DFT results

Crystal	System	Functional	Remark	Log10 of the gas pressure in bar (25 °C)	Log10 of the gas pressure in bar (100 °C)	Log10 of the gas pressure in bar (400 °C)
one additional H atom incorporated in an amorphous Ru80P20 matrix	mean across supercells, equilibrium occupancy θ = 0.5 at the most stable site, ideal H2 gas	PBEsol on rescaled r²SCAN geometries	the same calculation in r2SCAN missed its lab check on diffusion barriers; a learned potential made the glass	-0.9	0.6	3.3
one additional Cl atom incorporated in an amorphous Ru72B28 matrix	mean across supercells, equilibrium occupancy θ = 0.5 at the most stable site, ideal Cl2 gas	PBEsol on rescaled r²SCAN geometries	not checked against measurements; a most stable site has a host atom moved to another place, and a lower one may have been missed; a site's energy may be too low, if the glass itself settled; a cell of the glass isn't fully settled; a learned potential made the glass	68.1	56.4	35.4
one additional N atom incorporated in an amorphous Al60Ti40 matrix	mean across supercells, equilibrium occupancy θ = 0.5 at the most stable site, ideal N2 gas	PBEsol on rescaled r²SCAN geometries	not checked against measurements; a learned potential made the glass	-96.9	-75.6	-38.1
one additional O atom incorporated in an amorphous Ti35Al15N50 matrix	mean over supercells, 50 % occupancy of the lowest-energy site vs. ideal triplet O2 gas	PBEsol on rescaled r²SCAN geometries	not checked against measurements; a most stable site has a host atom moved to another place, and a lower one may have been missed; a learned potential made the glass	-158.1	-124.4	-64.8